{"formula": "Y₂Co₄Si₃P", "sg": "P4mm, #99", "case": "neutral Y vacancy (V_Y) (next to 8 Co, 4 P and 4 Si), supercell of 40 atoms", "xc": "PBEsol+DMFT", "largest lasting moment of a d shell in the paramagnet [μB]": 0.240, "largest instantaneous moment of a d shell [μB]": 1.387}
{"formula": "CsRb2Au3SbAs", "sg": "Cm", "xc": "PET-MAD-S 1.6 (machine-learned potential)", "energy of mixing from CsRb2Au3Sb2 and CsRb2Au3As2 in the R-3m structure [meV/atom]": -0.890}
{"formula": "YScPt (101̄0) surface", "sg": "P6̄2m, #189", "case": "12.2 Å thick", "xc": "GGA-PBEsol", "work function [eV]": 2.9}
{"formula": "Y₈Pt₃PSe₄", "sg": "R3̄m, #166", "case": "neutral interstitial Pt (Ptᵢ), 32-atom cell, chemical potentials of the pure elements", "xc": "r²SCAN", "remark": "doubtful: it includes the strain energy of another functional's geometry", "formation energy [eV]": 1.1}
{"formula": "Hf₆Si₂P (101̄0) surface", "sg": "P6̄2m, #189", "case": "12.4 Å thick", "xc": "HSE", "remark": "doubtful: it includes the strain energy of another functional's geometry", "surface energy [J/m²]": 2.3}
{"formula": "CeNiAl3Si", "sg": "Cm", "xc": "r²SCAN", "mean distance from Al to its nearest neighbour [Å]": 2.428, "mean distance from Si to its nearest neighbour [Å]": 2.559}
{"formula": "K₂Ca₂PAs", "sg": "P4mm, #99", "case": "neutral Ca vacancy (V_Ca), 24-atom cell, chemical potentials of the pure elements", "xc": "r²SCAN", "formation energy [eV]": 4.4}
{"formula": "Sc₃Ag₃InSe₈", "sg": "R3̄m, #166", "case": "neutral interstitial Sc (Scᵢ), 30-atom cell, chemical potentials of the pure elements", "xc": "SCAN+rVV10", "remark": "doubtful: it includes the strain energy of another functional's geometry", "formation energy [eV]": -4.6}
{"formula": "Fe3PdNi6", "sg": "P21/m", "xc": "GGA-PBEsol", "shortest distance between two atoms [Å]": 2.399}
{"formula": "LaIrAs₂ (112̄0) surface", "sg": "R3̄m, #166", "case": "6.1 Å thick", "xc": "optB88-vdW", "density of states within about 0.2 eV of the Fermi level [states/eV per atom]": 0.690}
{"formula": "CrPS₃Te", "sg": "C2/m, #12", "case": "two-dimensional crystal, 1-layer", "xc": "rVV10", "electron affinity [eV]": 5.4}
{"formula": "ZrRh₆Ge₄", "sg": "P6̄m2, #187", "case": "neutral Rh vacancy (V_Rh) (5-fold site), 33-atom cell, chemical potentials of the pure elements", "xc": "TPSS", "remark": "doubtful: it includes the strain energy of another functional's geometry", "formation energy [eV]": 1.6}
{"formula": "MgGaNO (100) surface", "sg": "Pca2₁, #29", "case": "8.4 Å thick", "xc": "r2SCAN+SOC", "ionization potential [eV]": 5.2}
{"formula": "Mg₃ZnIn₂ (110) surface", "sg": "P4/mmm, #123", "case": "8.9 Å thick", "xc": "GGA-PBEsol", "surface energy [J/m²]": 0.7}
{"formula": "Cd₃Zn₄Te₇", "sg": "P1, #1", "case": "neutral Cd vacancy (V_Cd) (site 3 of 3), 42-atom cell, chemical potentials of the pure elements", "xc": "rev-vdW-DF2", "remark": "doubtful: it includes the strain energy of another functional's geometry", "formation energy [eV]": 2.2}
{"formula": "Ti₃TaAl₄", "sg": "P4/mmm, #123", "case": "Ga incorporated on the Al sublattice (Ga_Al) (next to 4 Al and 8 Ti), substituted fraction x = 1/16", "xc": "r2SCAN-L", "remark": "doubtful: it includes the strain energy of another functional's geometry", "substitution energy [eV]": 0.0}
{"formula": "Hf₄Cu₄Sn₂Si₂AsP₃", "sg": "Fmm2, #42", "xc": "r²SCAN", "formation energy [eV per atom]": -0.5}
{"formula": "Ti2ZnGe3", "sg": "Amm2", "xc": "HSE", "calculated band gap [eV]": 0.0}
{"formula": "Au₂GeO₃", "sg": "Cc, #9", "xc": "evGW0@PBEsol", "median energy of the optical transitions [eV]": 7.184}
{"formula": "BaIrAlO₆ (112̄0) surface", "sg": "P312, #149", "case": "5.1 Å thick", "xc": "HSE", "ionization potential [eV]": 6.9}
{"formula": "PdPt₃Te₈", "sg": "R3̄, #148", "xc": "DFT-LDA", "Poisson's ratio (Hill average)": 0.357, "longitudinal speed of sound in a polycrystal [km/s]": 3.913, "transverse speed of sound in a polycrystal [km/s]": 1.847, "elastic Debye temperature [K]": 216.6}
{"formula": "Ca2Ti2SnO8", "sg": "C2/m", "case": "(110) surface, 5.3 Å film", "xc": "vdW-DF2", "electron affinity [eV]": 4.3}
{"formula": "Zr2RhAu6", "sg": "C2/m", "case": "(010) surface, 7.7 Å film", "xc": "SCAN+rVV10", "density of states within about 0.2 eV of the Fermi level [states/eV per atom]": 0.572}
{"formula": "LaTa2Fe3", "sg": "P4/mmm", "case": "(110) surface, 6.4 Å film", "xc": "HISS", "net magnetic moment [μB per atom]": 0.8}